First-principles data

Ga-site Bi (Bi_{Ga}) in zinc-blende GaAs [#216] (lowest-energy configuration for each charge state) was studied in HSE06 hybrid DFT, where its one third of the trace of the isotropic elastic dipole tensor, Tr(P)/3, in the +1 charge state with the Fermi energy at the valence-band edge (positive if the defect expands the lattice) equals 9.8 eV.